Crystal & Space group & Method & Remark & Top optical phonon [cm⁻¹] \\
\hline
SrCdH$_{2}$O$_{2}$F$_{2}$ & Pm & r2SCAN+D3(BJ)-ATM & without LO-TO splitting & 3594 \\